Simulation summary

ordered InP<sub>0.25</sub>As<sub>0.75</sub> (Cm) / SevenNet-l3i5 (machine-learned potential) (remark: without LO-TO splitting) / highest optical phonon frequency at Γ: 296 1/cm
TiSiO<sub>4</sub> (Cmmm), -0.75% biaxial strain in the (010) plane / DFT (PBE) (remark: without LO-TO splitting) / highest optical phonon frequency at Γ: 845 1/cm